Formula	Space group	Case	Theory	Remark	Result
P (phosphorus)	No. 64	A17 type, a < c < b, [100] tensile loading with all other stress components relaxed	r2SCAN+rVV10	this method missed its lab check; in r2SCAN+rVV10 an instability sets in before the peak	ideal tensile strength (first peak of the true stress) 20.0 GPa; ratio of the ideal strength to the Young's modulus 0.111
ZrC (zirconium carbide)	No. 225	oxygen interstitial defect, O kicks out one C and occupies its site, O2 partial pressure of 1 bar, neglecting compound formation	r2SCAN	not checked against measurements; beyond the dilute limit, so only a formal value	log10 of the solubility in O atoms per host atom (100 °C) 14.7; log10 of the solubility in O atoms per host atom (400 °C) 6.7; log10 of the solubility in O atoms per host atom (800 °C) 3.0
AlN (aluminum nitride)	-	scandium dopant on an aluminum site neighboring a beryllium dopant on an aluminum site, charge -1, atom: N with 1 Be at 1.78 Å, 2 Al at 1.84 Å and 1 Sc at 2.01 Å, 1.8 Å from the defect	HSE06 ΔSCF on r2SCAN geometries	such values missed their lab check	core-level N 1s binding-energy shift (relative to the perfect crystal) -1.36 eV
amorphous In-Ga oxide (In:Ga = 3:1)	-	O atom (bonded to 2 In and 1 Ga; 3.65 Å from the defect) at an O vacancy holding one H (charge +1; as H on metal; the missing O was bonded to 3 In and 1 Ga; nearest metals Ga at 2.0 Å, In at 2.1 Å, In at 2.2 Å, In at 2.4 Å and In at 3.6 Å)	r2SCAN	such values missed their lab check; a learned potential made the glass	quadrupole coupling C_Q of ¹⁷O 4.35 MHz; field-gradient asymmetry η 0.18
gaseous WF6(NHMe2)	-	name: (dimethylamine)hexafluorotungsten	binary-encounter-Bethe (BEB) theory on G0W0 levels//ωB97X-D3(BJ)	not checked against measurements	total electron-impact ionization cross section at 200 eV 17.0 Å²; total electron-impact ionization cross section at 500 eV 10.9 Å²; total electron-impact ionization cross section at 1000 eV 6.87 Å²
In at the coincidence boundary between Cu (001) and TiN (001)	-	most compressed Cu site substituted (one solute per 0.83 nm²), 13:9 commensurate cells, misorientation 33.7°, TiN strains 1.5% and 1.5%	r2SCAN	not checked against measurements; an idealized interface, with no sites tried inside the TiN	segregation energy from a substitutional site in bulk Cu (negative if bound) -0.31 eV
HfZrO4	Pc	Au on Hf's site, polar orthorhombic phase, Hf and Zr in alternate (001) planes, charge 0, spin 1/2, about C1 symmetry, nucleus: Zr with 7 O at 2.02 to 2.26 Å, 2.13 Å from the atom with the most spin	HSE06	hardly checked against measurements for such a metal; the isotropic part is numerically unsure by about 3 MHz; the isotropic part lacks core polarization	isotropic ⁹¹Zr hyperfine coupling a 7.15 MHz
C	Fd-3m	Pd on C's site, charge -1, spin 3/2, about Td symmetry, nucleus: C with 4 C at 1.52 to 1.54 Å, 5.06 Å from the atom with the most spin, mean of 12 alike	DD-PBE0 on HSE06 geometries	-	isotropic ¹³C hyperfine coupling a 1.83 MHz; axial ¹³C hyperfine coupling b (A∥ = a + 2b) 0.37 MHz; net spin on the atom (in its Voronoi cell) 0.006 electrons
RuCp2 adsorbed on bare Re(0001)	-	adsorbed as the whole molecule, 0.95 per square nanometre	r2SCAN+rVV10	partly dissociated, with a bond stretched by over 18%; at best metastable, as a reacted form is lower in r2SCAN+rVV10	net Bader charge on the adsorbate -0.83 e; work function change on adsorption -1.52 eV
amorphous In-Ga-Zn oxide (In:Ga:Zn = 3:2:1)	-	In atom (bonded to 4 O at 2.07 to 2.11 Å), defect-free, quenched sample 5	LAK on r2SCAN geometries	such values missed their lab check, which had only other elements; a learned potential made the glass	quadrupole coupling C_Q of ¹¹⁵In -270 MHz
monoclinic hafnium oxide	No. 14	copper interstitial defect neighboring a zirconium dopant on a hafnium site, charge state +1	r2SCAN	-	Bader charge of Hf (one atom 3.1 Å from the defect's centre) 2.66 e; Bader charge of O (one atom 3.1 Å from the defect's centre) -1.35 e; Bader charge of Hf (one atom 3.2 Å from the defect's centre) 2.62 e; Bader charge of O (one atom 3.2 Å from the defect's centre) -1.35 e; Bader charge of Hf (one atom 3.3 Å from the defect's centre) 2.60 e; Bader charge of O (one atom 3.6 Å from the defect's centre) -1.36 e
the aqueous equilibrium [Y(C2H3O2)(H2O)6]²⁺ ⇌ [Y(C2H3O2)(OH)(H2O)5]⁺ + H⁺	-	ligand, in any protonation state: acetate	ωB97M-V/C-PCM//B3LYP-D4 with no outer waters and a literature proton hydration energy	the same calculation in ωB97M-V/SMD missed its lab check	pKa at 25 °C 3.8
C2H4(ads) → 2 CH2(ads) on CoSi2(110) with Co/Si termination	-	-	rev-vdW-DF2	not checked against measurements	reaction energy (each species adsorbed separately) -0.17 eV
cell of 16 MgO formula units in the NaCl structure with 1 Cd substituting for Mg	-	relaxed to zero stress in Im-3m, pseudocubic axes chosen a ≤ b ≤ c	LDA	not checked against measurements	lattice constant a 4.202 Å; lattice constant b 4.202 Å; lattice constant c 4.202 Å; volume per formula unit 18.55 Å³
surface reaction Rh(CH2CHCH2)(CO)2* ⟶ Rh(CH2CCH2)(CO)2* + H* over Si-terminated MnP-type RhSi (011) (b < a < c) bearing 12.6 Si per nm² of precoverage	-	in-plane cell area 1.58 nm²	optB88-vdW//rev-vdW-DF2	the same calculation in rev-vdW-DF2 missed its lab check on clean surfaces' barriers; the barrier may be too high, as the path starts above the reactants' lowest state; the search may have missed a lower arrangement of the layer	energy of the transition state relative to the gas-phase reactant 0.02 eV; energy of the transition state less that on the clean surface, both relative to the gas 0.94 eV
Ge_i near the HfO2/SiO2/Si0.75Ge0.25(001) interface (Si0.75Ge0.25 strained to Si)	-	7.0 Å into the Si0.75Ge0.25 from interface 4, the lower (001) face of Si0.75Ge0.25 against SiO2, bonded to 2 Ge + 4 Si at charge +2, bonded to 3 Si at charge -2	HSE06	one site in one model	net spin moment (charge state 0) 0.00 μB; length of the Ge atom's shortest bond, to Si (charge state 0) 2.322 Å; intrinsic atomic orbital (IAO) charge of the Ge atom (charge state 0) -0.03 e
the aqueous cleavage of the Ti-N bond of Ti(OH)3-NHTi(OH)3 (a cluster model of the oxidised surface of a nitride of Ti) by HF2⁻	-	3 further explicit waters, etchant at 1 mol/L, a path on which the metal first binds the new group	LC-ωPBE-D3(BJ)/SMD//B3LYP-D4	this method missed its lab check; includes the metal's uptake of water; the metal may hold too few waters; forms with a further bridge, which can be much lower, were left out	Gibbs energy of the product complex relative to the separated reactants (25 °C) -132.6 kJ/mol
antiferrodistortive strontium titanate	-	magnesium dopant on a titanium site neighboring a fluorine dopant on an oxygen site, charge 0, spin 1/2, on the O site with 4 Sr and 2 Ti at a mean 2.49 Å, about C1 symmetry, nucleus: Mg with 5 O at 1.99 to 2.04 Å and 1 F at 2.02 Å, part of the defect, 2.04 Å from the atom with the most spin	DD-PBE0 on HSE06 geometries	this charge is never the stable one; some of the distortion may be the host's own	quadrupole coupling eQVzz/h of ²⁵Mg 3.91 MHz; net spin on the atom (in its Voronoi cell) -0.004 electrons
hydroxylated α-cristobalite SiO2(101) (single silanols, 4.9 OH/nm²)	-	band of the Al-O stretch of O bonded to Al and Hf (mixed with the Hf-O stretch of OH bonded to Hf; one mode per cell) at the reacting site after the step Hf-O-H* + AlMe3 → Hf-O-AlMe2* + CH4 (earlier: HfCl4 binds at O-H and loses Cl as HCl, then H2O replaces the grafted group's Cl with OH, releasing HCl (three times)), in-plane cell area of 1.6 nm²	r2SCAN+rVV10	not checked against measurements; the product may have lower forms; less sure, as it couples to atoms that were held	infrared intensity (per cell, field normal to the surface) 0.7 km/mol
uncovered MgO (100) crystal face	-	etch step *MgF + HF(g) → *MgF-F + H (on 1 O) (HF splitting its H-F bond; once the site has reacted with 1 HF), simulation cell of 1.41 nm²	RPBE//r2SCAN+rVV10	not checked against measurements; a lower path may exist; the saddle may be that of another motion	transition-state energy (relative to the separated reactants) -0.24 eV
anatase TiO2	I41/amd	N on O's site, net spin 1 μB at charge +4 and 2 μB at charge +3, in a metastable form at charge +4	HSE06	it has rearranged away from the named sites; one charge is never the lowest (negative U); one vibration describes it poorly; such values missed their lab check	Huang Rhys factor (charge +4, from the geometry of charge +3) 27; effective phonon energy (charge +4, along the +4/+3 configuration coordinate) 86 meV; effective phonon energy (charge +3, along the +4/+3 configuration coordinate) 36 meV
F at the coincidence interface of Cu(111) with Ta-terminated rock-salt TaN(111)	-	one solute atom per 0.72 nm², matched at 13:9 surface cells, rotated by 13.9°, TaN strained by -2.3% and -2.3%	PBEsol	not checked against measurements; an idealized interface, with no sites tried inside the TaN; the partner has distorted	segregation energy from a substitutional site in bulk Cu (negative if bound) (most stable site) -1.41 eV
NH2/NH-terminated β-Si3N4(0001) (6.0 NH2 nm⁻², 6.0 NH nm⁻²)	-	gain peak (mostly the bend of NH bonded to two Si; the lower in wavenumber of 2 such) in the infrared difference spectrum (after less before, reacting groups only, field normal to the surface, 20 cm-1 line width) of the step N-H* + SiHCl3 → N-SiHCl2* + HCl, in-plane cell area of 1.5 nm²	r2SCAN+rVV10	not checked against measurements; the product may have lower forms	infrared intensity gained (per cell, as that of one line of the same height) 57 km/mol
the aqueous oxidation of the Si-H bond of Si(SiH3)(OH)2-H (a cluster model of silicon) by H2O2 with NH3	-	3 further explicit waters, etchant at 1 mol/L, its parts already together, multistep oxidation	ωB97M-V/SMD//B3LYP-D4	this method missed its lab check	Gibbs energy of the reactant complex relative to the separated reactants (25 °C) 25.6 kJ/mol; Gibbs energy of the first transition state relative to the separated reactants (Si-O forms, 25 °C) 52.4 kJ/mol; Gibbs energy of the intermediate relative to the separated reactants (adduct, 25 °C) 27.3 kJ/mol; Gibbs energy of the second transition state relative to the separated reactants (H-O forms, Si-H breaks, O-O breaks and H transfer, 25 °C) 76.8 kJ/mol; Gibbs energy of the product complex relative to the separated reactants (25 °C) -427.6 kJ/mol